Simulation summary

Q: What does PET-OMat-S (machine-learned potential) give for monoclinic ordered Ta1.5Nb0.5GaB (Cm)?
A: The V/N is 15.3 Å^3/atom.

Q: What does r2SCAN+D4 give for trigonal In2Bi2S5 (P-3m1)?
A: The V/N is 24.5 Å^3/atom.